Calculated properties

We ran a collision-limit estimate on PBE0-D3(BJ) on the gas-phase reaction ZrCl3(NCO) → ZrCl3 + NCO (remark: not checked against measurements) and found that its upper bound on log10(k∞/s⁻¹) at 200 °C is -34.9, its upper bound on log10(k∞/s⁻¹) at 300 °C is -25.6 and its upper bound on log10(k∞/s⁻¹) at 400 °C is -19.0.

We ran a collision-limit estimate on PBE0-D3(BJ) on the gas-phase reaction AgCl(NCMe) → AgCl + MeCN (NCMe: acetonitrile) (remark: not checked against measurements) and found that its upper bound on log10(k∞/s⁻¹) at 200 °C is 4.6, its upper bound on log10(k∞/s⁻¹) at 300 °C is 6.8 and its upper bound on log10(k∞/s⁻¹) at 400 °C is 8.4.

We ran a collision-limit estimate on PBE0-D3(BJ) on the gas-phase reaction Ti(NMe2)3(hmds) → Ti(NMe2)3 + hmds (hmds: bis(trimethylsilyl)amido) (remark: not checked against measurements) and found that its upper bound on log10(k∞/s⁻¹) at 200 °C is -22.2, its upper bound on log10(k∞/s⁻¹) at 300 °C is -14.6 and its upper bound on log10(k∞/s⁻¹) at 400 °C is -9.2.

When the gas-phase reaction Si(NMe2)2(OiPr)2 → Si(NMe2)(OiPr)2 + NMe2 is calculated with a collision-limit estimate on r²SCAN-D4//PBE0-D3(BJ) (remark: not checked against measurements), the upper bound on log10(k∞/s⁻¹) at 200 °C is -22.1, the upper bound on log10(k∞/s⁻¹) at 300 °C is -14.6 and the upper bound on log10(k∞/s⁻¹) at 400 °C is -9.3.

We ran a collision-limit estimate on PBE0-D3(BJ) on the gas-phase reaction Ru(PhEt)(chd) → Ru(chd) + PhEt (PhEt: ethylbenzene, chd: 1,3-cyclohexadiene) (remark: not checked against measurements) and found that its upper bound on log10(k∞/s⁻¹) at 200 °C is -13.6, its upper bound on log10(k∞/s⁻¹) at 300 °C is -7.8 and its upper bound on log10(k∞/s⁻¹) at 400 °C is -3.7.

We ran a collision-limit estimate on PBE0-D3(BJ) on the gas-phase reaction PCl2(NEt2) → PCl2 + NEt2 (remark: not checked against measurements) and found that its upper bound on log10(k∞/s⁻¹) at 200 °C is -12.0, its upper bound on log10(k∞/s⁻¹) at 300 °C is -6.5 and its upper bound on log10(k∞/s⁻¹) at 400 °C is -2.6.

When the gas-phase reaction Ga(NHMe)3 → Ga(NHMe)2 + NHMe is calculated with a collision-limit estimate on r²SCAN-D4//PBE0-D3(BJ) (remark: not checked against measurements), the upper bound on log10(k∞/s⁻¹) at 200 °C is -14.9, the upper bound on log10(k∞/s⁻¹) at 300 °C is -8.9 and the upper bound on log10(k∞/s⁻¹) at 400 °C is -4.7.

We ran a collision-limit estimate on r²SCAN-D4//PBE0-D3(BJ) on the gas-phase reaction SiCl2(py) → SiCl2 + pyridine (py: pyridine) (remark: not checked against measurements) and found that its upper bound on log10(k∞/s⁻¹) at 200 °C is 6.8, its upper bound on log10(k∞/s⁻¹) at 300 °C is 8.8 and its upper bound on log10(k∞/s⁻¹) at 400 °C is 10.2.

We ran a collision-limit estimate on ωB97M(2)//PBE0-D3(BJ) on the gas-phase reaction Ir(MeCp)(C2H4)2 → Ir(MeCp)(C2H4) + C2H4 (remark: not checked against measurements) and found that its upper bound on log10(k∞/s⁻¹) at 200 °C is -4.4, its upper bound on log10(k∞/s⁻¹) at 300 °C is -0.3 and its upper bound on log10(k∞/s⁻¹) at 400 °C is 2.5.

When the gas-phase reaction B(NMe2)2(OiPr) → B(NMe2)(OiPr) + NMe2 is calculated with a collision-limit estimate on ωB97M(2)//PBE0-D3(BJ) (remark: not checked against measurements), the upper bound on log10(k∞/s⁻¹) at 200 °C is -29.4, the upper bound on log10(k∞/s⁻¹) at 300 °C is -20.7 and the upper bound on log10(k∞/s⁻¹) at 400 °C is -14.5.

When the gas-phase reaction Ga(OH) → Ga + OH is calculated with a collision-limit estimate on r²SCAN-D4//PBE0-D3(BJ) (remark: not checked against measurements), the upper bound on log10(k∞/s⁻¹) at 200 °C is -34.1, the upper bound on log10(k∞/s⁻¹) at 300 °C is -25.5 and the upper bound on log10(k∞/s⁻¹) at 400 °C is -19.4.

We ran a collision-limit estimate on r²SCAN-D4//PBE0-D3(BJ) on the gas-phase reaction BMe3(NH2Me) → BMe3 + MeNH2 (remark: not checked against measurements; at the collision or kT/h limit) and found that its upper bound on log10(k∞/s⁻¹) at 400 °C is 13.1.